KAlSbH [R3m, rhombohedral] by PBEsol (remark: doubtful) => hole mass (harmonic mean over directions) 0.267 m_e
InGeTe<sub>2</sub> [R-3m, rhombohedral], ε<sub>biax</sub> = +1.5% in the (0001) plane by PBEsol => lowest optical phonon at the zone centre (negative if imaginary) 59.94 cm⁻¹, resistivity from phonons at 300 K (in the basal plane) 42.70 μΩ cm, resistivity from phonons at 300 K (along c) 35.90 μΩ cm, electron-phonon coupling constant λ 0.910, electrons' mean free path at 300 K 3.963 nm
In<sub>2</sub>S<sub>2</sub>Se [I4<sub>1</sub>md, tetragonal] by LDA (remark: doubtful) => hole mass (harmonic mean over directions) 0.743 m_e
La<sub>2</sub>PdAgGe<sub>2</sub> [P-6m2, hexagonal] by r2SCAN+SOC => volume 23.8 Å³ per atom
HfWSSe3 [P3m1] by RPA@r2SCAN => formation energy -0.98 eV per atom
Hg<sub>2</sub>MnZnS<sub>2</sub>Se<sub>2</sub> [P1, triclinic], ε<sub>biax</sub> = +1.5% in the (001) plane by r2SCAN => highest zone-centre vibration of the computed cell 276.6 cm⁻¹, largest spin moment on one atom 4.380 μB, energy relative to the unstrained cell 3.106 meV/atom, mean in-plane stress, positive in tension 1.332 GPa
ZrTi<sub>2</sub>Se<sub>6</sub> [P-3m1, trigonal], -3.6% [1-100] uniaxial strain by LAK => density of states within about 0.2 eV of the Fermi level 0.145 states/eV per atom
MnCuZn<sub>6</sub> [P4/mmm, tetragonal] by r2SCAN => lowest optical phonon at the zone centre (negative if imaginary) 90.63 cm⁻¹
Rb<sub>4</sub>HCl<sub>2</sub>Br [P2/m, monoclinic], +1% [100] uniaxial strain by PBEsol (remark: without LO-TO splitting) => highest zone-center phonon 435 cm⁻¹
Ca4PAsI2 [P2/m] by N12 => hole mass (harmonic mean over directions) 0.628 m_e
ZrVW [P4/nmm], on the lattice of TiVW by r2SCAN => phonon-limited resistivity at 300 K 35.4 μΩ cm
Hf<sub>3</sub>VN<sub>4</sub> [Pmmm, orthorhombic] by BLYP => magnetic moment 0.00 μB per atom
Mg<sub>2</sub>SSe [R-3m, rhombohedral] by LDA => volume 18.2 Å³ per atom
HgSnBiAs [I2<sub>1</sub>2<sub>1</sub>2<sub>1</sub>, orthorhombic] by TASK => density of states within about 0.4 eV of the Fermi level 0.123 states/eV per atom
Co2CrS4 [P-42m] by rVV10 (remark: without LO-TO splitting) => highest zone-center phonon 466 cm⁻¹
Mg<sub>5</sub>In [P-62m, hexagonal] by revTPSS => formation energy -0.05 eV per atom
AlB<sub>4</sub>N<sub>5</sub> [I-4m2, tetragonal], ε<sub>biax</sub> = -1.5% in the (001) plane by PET-OMAD-S (machine-learned potential) => energy relative to the unstrained cell 6.487 meV/atom, mean in-plane stress, positive in tension -10.67 GPa
TlVF<sub>6</sub> [R-3m, rhombohedral] by GW (G0W0@r2SCAN) => calculated band gap 6.24 eV
ZnHgTi<sub>2</sub>O<sub>6</sub> [R3, rhombohedral] by LDA => volume 10.8 Å³ per atom
Ba<sub>3</sub>Sc<sub>2</sub>Cu<sub>2</sub>O<sub>5</sub>S<sub>2</sub> [I4/mmm, tetragonal], -1.5% [001] uniaxial strain by r2SCAN+D3(BJ)-ATM => static dielectric constant 20.8
MgScGaO<sub>4</sub> [Imma, orthorhombic] by G0W0+BSE => refractive index at 589 nm with excitons 1.911
Pb<sub>4</sub>Sn<sub>2</sub>S<sub>2</sub>Te<sub>3</sub>Se [C2, monoclinic] by HSE06 (remark: doubtful) => hole mass (harmonic mean over directions) 0.120 m_e
Sn<sub>8</sub>SSe<sub>3</sub>Te<sub>4</sub> [R-3m, rhombohedral], cell parameters taken from Pb<sub>8</sub>SSe<sub>3</sub>Te<sub>4</sub> by HSE06 => calculated smallest direct gap 0.203 eV
CaNiLiGa [R3m, rhombohedral] by PBEsol => density of states within about 0.2 eV of the Fermi level 0.625 states/eV per atom, shear modulus (Hill average) 22.14 GPa, Young's modulus (Hill average) 57.73 GPa, elastic constant C11 110.5 GPa, elastic constant C12 58.59 GPa, elastic constant C13 26.07 GPa